DFT results

GGA-PBEsol gives the Nb-Rh compound NbRh (Pmma) (remark: not checked against measurements; the lattice has imaginary phonons at 295 K in one or more functionals) a (ħω_p,a)² of 20.0 eV², a b-axis Drude plasma energy squared of 36.2 eV² and a c-axis Drude plasma energy squared of 35.0 eV².